Computed values

Al$_8$Ni$_3$CoFe$_4$ in No. 221; DFT (PBE) (remark: doubtful); maximum spin magnetic moment on a single atom: 0.523 Bohr magnetons
In2AlGaP3As in Cm; MACE-MPA-0 (machine-learned potential); mean atomic volume: 24.3 Å³ per atom